With r2SCAN+rVV10//rev-vdW-DF2, we obtain for loss of one F atom from adsorbed SiCl3F to the surface, forming SiCl3* and F*, on Si-terminated MoSi2(112) in the tetragonal phase (remark: not checked against measurements) a reaction energy (each species adsorbed separately) of -1.29 eV.